Computed values

CsAg2Bi in R-3m was studied in r²SCAN+rVV10, where its net magnetization equals 0.00 μB/atom.

Within r2SCAN, Nb2SiS in P-6m2 is found to have a net magnetization of 0.00 μB/atom.